Simulation summary

Compound & Symmetry & Case & Method & Remark & Result \\
\hline
PO2F & P212121 & - & r²SCAN and r²SCAN+rVV10 & signs depend on the cell's orientation & Pockels coefficient r41 0.47 pm/V; Pockels coefficient r63 0.45 pm/V; Pockels coefficient r52 0.39 pm/V \\
Cu2In2MgS5 & Cm & holes & r²SCAN + SOC & The undoped crystal's own electrons and holes change the coefficient by 10 μV/K or more up to 10¹⁹ per cm³ at 600 K and up to 10¹⁹ at 900 K, and the second set's often at heavier doping and lower temperature too. Those values, of which some even have their sign reversed, hang on the gap, and on giving electrons and holes the same relaxation time. r2SCAN usually makes a gap too narrow. HSE06 gives these bands a gap of 1.26 eV & maximum S²σ/τ at 300 K 7.5 ×10¹⁰ W/(m K² s); maximum S²σ/τ at 600 K 14 ×10¹⁰ W/(m K² s); maximum S²σ/τ at 900 K 20 ×10¹⁰ W/(m K² s) \\
P2Se6Sr2 & P21/c & - & r²SCAN+rVV10 & - & root-mean-square displacement of Sr along one axis at 298 K 0.124 Å; root-mean-square displacement of P along one axis at 298 K 0.102 Å; root-mean-square displacement of Se along one axis at 298 K 0.119 Å \\
BiIr2O6 & P-31m & - & DFT (r2SCAN) & - & Ir–O nearest-neighbor distance 1.98 Å; Bi–O nearest-neighbor distance 2.36 Å \\
AlNZr3 & Cmcm & - & DFT (r2SCAN) & - & ħω_p 3.7 eV; Fermi velocity vF (rms) 0.42 ×10⁶ m/s; total density of states at EF (spin up + spin down) 0.53 per eV per atom; electron–phonon coupling constant λ 0.37; λtr 0.41; median phonon energy weighted by α_tr²F(ω)/ω 21 meV \\
scandium sesquiselenide & P21/m & T/K = 300 & r²SCAN+rVV10 & - & κL along a in a single 100 nm grain 1.8 W/(m·K); lattice thermal conductivity κL of an individual 100 nm crystallite along the b axis 4.3 W/(m·K); grain-interior phonon thermal conductivity parallel to c at 100 nm grain size 1.6 W/(m·K) \\
CoFe2Ge & F-43m & - & DFT (r2SCAN) & - & phonon cut-off frequency ν_max 302 cm-1; mean phonon frequency 208 cm-1; Debye temperature from the first moment of the phonon density of states 399 K; largest gap in the phonon spectrum 0 cm-1; zero-point energy 38.7 meV per atom; cV(298 K) 0.375 kJ/(kg K) \\
Ca2MnO6Zr & P21/c & - & r²SCAN+U and HSE06 & - & frequency of the highest polar LO mode 769 cm-1 \\
InSSeY & R3m & T/K = 300 & r²SCAN+rVV10 & - & median phonon mean free path for heat conduction 4.5 nm; κ-weighted median phonon speed 1.8 km/s; median lifetime of the phonons responsible for heat conduction 3.5 ps \\
GdScBr6 & C2 & at 300 K & r²SCAN+rVV10 & - & v_median of heat carriers along the axis of smallest κ 0.80 km/s; median relaxation time of heat-carrying phonons along the lowest-κ direction 11 ps \\
Ba3Mn2ZrO9 & P63/mmc & - & r²SCAN+U and HSE06 & - & centre of the most intense infrared absorption band 519 cm-1; integrated intensity of the strongest infrared absorption band 5804 km/mol; total integrated IR intensity 18341 km/mol; frequency of the highest polar LO mode 736 cm-1 \\
Ge2P2S6 & Pc & electrons & r²SCAN + SOC & - & maximum S²σ/τ at 300 K 7.6 ×10¹⁰ W/(m K² s); maximum S²σ/τ at 600 K 16 ×10¹⁰ W/(m K² s); maximum S²σ/τ at 900 K 21 ×10¹⁰ W/(m K² s) \\